Computed values

Within WC, Rh substituting for Sc in delafossite ScCuO2 (R-3m) (1 in 7) (remark: doubtful: it includes the strain energy of another functional's geometry) is found to have a substitution energy E_sub of 7.29 eV.

Within r2SCAN, a F_O center (3-fold site) in AlLaGeO5 (C2/c, No. 15) (1 out of 20) is found to have a substitution energy E_sub of 1.34 eV.

Rh substituting for Pt (site 2 of 2) in SnPt4S10 (P-1) (1 in 8) was studied in r2SCAN+rVV10, where its substitution energy E_sub equals 0.22 eV.

Within HSE06, a P_C center (site 2 of 3) in tantalum titanium carbide (Ta4TiC5) (R-3m, No. 166) (1 out of 20) is found to have a substitution energy E_sub of 2.12 eV.

A Si_Ga center (site 1 of 3) in Al4Ga3P6As (Cm, No. 8) (1 out of 9) was studied in r2SCAN, where its substitution energy E_sub equals 1.72 eV.

Within PBEsol, a Ce_Nb center in β-Nb2C (1 out of 18) is found to have a substitution energy E_sub of 2.49 eV.

Within SevenNet-l3i5 (machine-learned potential), a S_P center (site 4 of 6) in AlIn6P6As (P1, No. 1) (1 out of 12) is found to have a substitution energy E_sub of -0.46 eV.

Within LDA, Zn substituting for Ni in HfNiSi2 (P4/nmm) (1 in 8) (remark: doubtful: it includes the strain energy of another functional's geometry) is found to have a substitution energy E_sub of 1.01 eV.

Within r2SCAN, a Sb_Ge center (site 3 of 3) in scandium manganese germanide (ScMn6Ge6) (P6/mmm, No. 191) (1 out of 18) is found to have a substitution energy E_sub of 0.10 eV.

Within HSE06, a Ca_Ta center (site 2 of 2) in 6R-TaS2 (1 out of 8) (remark: doubtful: it includes the strain energy of another functional's geometry) is found to have a substitution energy E_sub of 1.54 eV.

As substituting for Se (next to 3 Zr) in Hf2ZrSe2Te4 (P3m1) (1 in 8) was studied in rVV10, where its substitution energy E_sub equals 1.42 eV.

Within optB88-vdW, a Si_Cu center in chalcopyrite InCuTe2 (1 out of 8) (remark: doubtful: it includes the strain energy of another functional's geometry) is found to have a substitution energy E_sub of 2.09 eV.